compound & space group & system & method & remark & result \\
\hline
SnSeTe & - & two-dimensional structure, lattice fixed to that of MoSeTe & PBE & - & lowest zone-centre optic mode frequency (negative when imaginary) 30.88 cm⁻¹ \\
CsYHf2O6 & P4/mmm & - & PET-OMat-S (machine-learned potential) & - & c44 59.51 GPa; isotropic Poisson ratio (VRH) 0.278; aggregate compressional wave velocity V_P 5.855 km/s; isotropic aggregate V_S 3.246 km/s; Debye temperature derived from elastic moduli 445.3 K \\
Nb4AsP3 & No. 1 & - & PBE & - & volume per atom 16.4 Å³ per atom \\
SnAl4 & No. 166 & - & PET-OMat-S (machine-learned potential) & - & c44 1.77 GPa \\
Nb4N5 & I4/m & -4.5% biaxial strain in the (100) plane & revTPSS & - & near-Fermi-level density of states (DOS, window half-width ≈ 0.2 eV) 0.247 states/eV per atom \\
Al4P2AsSb & No. 25 & - & r²SCAN & - & formation enthalpy -0.55 eV/atom \\
anatase-type ZrO2 & I41/amd & -1% biaxial strain in the (110) plane & PBEsol & - & conduction-band effective mass 0.60 mₑ \\
Zr2Nb2Si3Ge & No. 6 & - & PBEsol & - & mass per unit volume 6.477 g/cm3; average nearest-neighbor distance 2.627 Å; cell length a 4.754 Å; b 3.680 Å; c 7.696 Å; cell angle beta (conventional cell) 90.47 degrees \\
ReSnTe4 & No. 156 & - & rev-vdW-DF2 & - & near-Fermi-level density of states (DOS, window half-width ≈ 0.2 eV) 0.863 states/eV per atom \\
HfTaV2S8 & P2/m & - & LDA & - & mass per unit volume 5.673 g/cm3; average nearest-neighbor distance 2.341 Å; cell length a 6.043 Å; b 3.281 Å; c 10.60 Å; cell angle beta (conventional cell) 90.17 degrees \\
beta-Cu2HgI4 & - & - & PBEsol & - & B_0 21 GPa \\
tetragonal PbTiO3 & No. 99 & biaxial ε_∥ = +1%, (001) plane & PBEsol & - & m_h* (harmonic average over directions) 0.474 mₑ; E(ε) − E(0) 1.332 meV/atom; average in-plane stress (σ_xx + σ_yy)/2 (tensile > 0) 1.659 GPa \\
HfSiO4 & No. 216 & - & PBEsol & - & isotropic Poisson ratio (VRH) 0.408; aggregate compressional wave velocity V_P 6.592 km/s; isotropic aggregate V_S 2.597 km/s; Debye temperature derived from elastic moduli 307.6 K \\
Mo2S2SeTe & P3m1 & -1.2% biaxial strain in the (0001) plane & LDA & - & volume per atom 18.9 Å³ per atom \\
BaSrTi2O6 & No. 38 & biaxial ε_∥ = -2.4%, (001) plane & PBEsol & without LO-TO splitting & ω_max(Γ) 791 cm⁻¹ \\
InScO3 & No. 12 & - & PBEsol & - & volume per atom 12.6 Å³ per atom \\